First-principles data

Crystal  Space group  Functional  per-atom electron population of the occupied Ir(5d) states  DOS-weighted average of E − EF over occupied Ir 5d states [eV]  per-atom electron population of the occupied Sn(5s) states  DOS-weighted average of E − EF over occupied Sn 5s states [eV]  per-atom electron population of the occupied Sn(5p) states  DOS-weighted average of E − EF over occupied Sn 5p states [eV]
Ir3Sn7  Im-3m  r2SCAN meta-GGA  8.1  -3.52  1.4  -7.84  2.5  -4.12